Calculated properties

a mean-field microkinetic model on RPBE//rev-vdW-DF2 (worse than guessing on published processes) gives Ru growth on Ru(10-11) by thermal ALD, half-cycle A: Ru(dmbd)(CO)3, half-cycle B: O2 (doses: 10 Pa for 2 s then 100 Pa for 10 s, with 5 s purges, dmbd: 2,3-dimethylbutadiene) (remark: this model missed its lab check; the precursor already loosens a ligand as it lands; the model has no sink for the precursor's carbon, so any that stays limits growth; saturation is unsure, as dense layers rebuild the surface; no growth of Ru, with solid RuO2 favoured; that may be false, as this functional puts deposition too far uphill) a net Ru growth per cycle (100 °C) of 0.00 atoms/nm².